| formula | symmetry | theory | remark | mixing enthalpy with respect to I-42m MgCd2HgSe4 and I-42m MgPb2HgSe4 [meV atom⁻¹] |
|---|---|---|---|---|
| tetragonal MgCdPbHgSe4 | I-4 | PET-OMat-S (machine-learned potential) | doubtful: the cell and its end members may not have kept one structure | 4.737 |